First-principles data

Calculations on Ga-site Sn neighboring Ga-site Fe in gallium mononitride (charge +1, spin 5/2, about Cs symmetry, nucleus: Ga with 4 N at 1.94 to 1.95 Å, 3.17 Å from the atom with the most spin, mean of 2 alike) with PBEsol on HSE06 geometries yield a ⁶⁹Ga quadrupolar coupling constant C_Q of 3.92 MHz and a Voronoi atomic spin population ρ of 0.015 electrons.

Calculations on Li at an interstitial site neighboring O-site N in monoclinic gallia (charge +1, spin 1/2, on the O site with 3 Ga at a mean 1.87 Å, about C1 symmetry, nucleus: Ga with 4 O at 1.82 to 1.88 Å, 3.41 Å from the atom with the most spin) with DD-PBE0 on HSE06 geometries yield a ⁶⁹Ga quadrupolar coupling constant C_Q of 17.8 MHz and a Voronoi atomic spin population ρ of -0.001 electrons.

Calculations on C on O's site next to Ga on Al's site in α-Al2O3 [R-3c] (charge -1, spin 1/2, about C1 symmetry, nucleus: Ga with 1 C at 1.86 Å and 5 O at 1.92 to 2.20 Å, part of the defect, 1.86 Å from the atom with the most spin) with HSE06 yield a ⁶⁹Ga quadrupolar coupling constant C_Q of -58.8 MHz, a η_EFG of 0.36, a Voronoi atomic spin population ρ of 0.016 electrons, a site-projected net spin of s character (PAW sphere) of -0.005 electrons, an atomic p spin population ρ_p (PAW sphere) of 0.002 electrons and a N_d↑ − N_d↓ in the atom's PAW sphere of 0.012 electrons.